Computed values

At the r2SCAN meta-GGA level, Li on Re's site at the I2 stacking fault on (0001) in Re (P63/mmc) (remark: this method missed its lab check) shows a change in fault energy per 1% of sites, estimated for a dilute random solid solution of -5.4 mJ/m². According to HSE06 ΔSCF on r2SCAN+rVV10 geometries, a surface Hf atom (bonded to 6 O, and to F of the adsorbate; 1.8 Å below the adsorbate-free surface's top heavy atom) beside intact adsorbed TiF4 on amorphous HfO2 bearing 6.7 OH groups per square nanometer (coverage 0.84 per nm²) (remark: its lab check passed, but had no case like this; one small patch, and a learned potential made the glass; partly dissociated, with a bond stretched by over 18%; a bond of the surface opens; less sure for a transition metal in a compound) has an E_B(Hf 4f7/2) − E_B(substrate Hf 4f7/2) of 0.74 eV. According to DD-PBE0, N on O's site in amorphous Ga-Zn oxide (Ga:Zn = 2:1) (at an O site originally bonded to Ga at 1.82 Å, Ga at 1.95 Å, Zn at 1.98 Å) (remark: a learned potential made the glass; not checked against measurements, and a related check on crystals missed; a single hole may be bound too weakly; one site in one model) has a (+/0) thermodynamic transition level below the conduction band edge of 1.60 eV, a (0/-) thermodynamic transition level below the conduction band edge of 1.32 eV, a (+/0) thermodynamic transition level above the valence band edge of 2.91 eV and a (0/-) thermodynamic transition level above the valence band edge of 3.18 eV. At the DD-PBE0 on HSE06 geometries level, F on O's site next to Ti on Hf's site in HfSiO4 (I41/amd) (charge -1, spin 1, about Cs symmetry, nucleus: O with 1 Si at 1.60 Å, 1 Ti at 2.11 Å and 1 Hf at 2.13 Å, 2.11 Å from the atom with the most spin) shows a ¹⁷O A_iso of 5.14 MHz, an axial component of the ¹⁷O hyperfine tensor, (A∥ − A_iso)/2 of -0.19 MHz, a ¹⁷O C_Q of -2.63 MHz and a ∫(ρ↑ − ρ↓) dV over the atom's Voronoi cell of 0.041 electrons. At the HSE06-D3(BJ)//r2SCAN+rVV10 with a ωB97M-V cluster correction level, the reaction O-SiH(OH)2* + H2O → O-Si(OH)3* + H2 (co-reactant's ligand exchange; following O-H* + SiH(NMe2)3 → O-SiH(NMe2)2* + HNMe2 and then O-SiH(NMe2)2* + H2O → O-SiH(NMe2)(OH)* + HNMe2 and then O-SiH(NMe2)(OH)* + H2O → O-SiH(OH)2* + HNMe2; the grafted Si is bonded to one O of the surface) on α-cristobalite SiO2(101) with 4.9 single silanols per nm² (1.63 nm² cell) (remark: r2SCAN+rVV10 missed its lab check on barriers; a higher saddle may lie on the way) shows an activation energy E_a measured from the adsorbed state of 2.04 eV, an E_TS relative to the separated reactants of 1.30 eV and a reverse barrier from the adsorbed products of 2.25 eV. According to r2SCAN on r2SCAN+rVV10 geometries, a Cl atom (bonded to Si) of intact adsorbed SiMe2Cl2 on (2×2) phase of fcc-site O on Ir(111) at 1/4 ML coverage (coverage 0.98 per nm²) (remark: at best metastable, as a reacted form is lower; the hole is probably overscreened in this small cell) has an atoms-in-molecules (AIM) charge on Cl with the core vacancy present and its charge counted of -0.05 e and a ΔN_Bader of the adsorbate (core-hole state minus ground state, overestimates charge transfer) of 0.39. At the TASK on r2SCAN geometries level, GaP (F-43m) with C on 1.56% of the Ga sites (3.9×10²⁰ cm⁻³) (periodic array of neutral dopants, at the undoped r2SCAN lattice, no spin-orbit coupling) (remark: not checked against measurements) shows a calculated energy gap change due to doping, between the band edges of host character of -0.064 eV. At the ωB97X-D3(BJ) level, the activated complex through which H2O oxidatively adds to MoBr4 in the gas phase to yield MoH(OH)Br4 (triplet path) shows a distance between the O and H atoms of the bond being broken of 1.98 Å, a breaking-bond O-H MBO of 0.07, an interatomic distance R(Mo-O) of the incipient bond of 2.07 Å, a Mayer bond order of the developing molybdenum–oxygen bond of 0.64, an interatomic distance R(Mo-H) of the incipient bond of 1.66 Å and a Mayer bond order of the developing molybdenum–hydrogen bond of 0.79.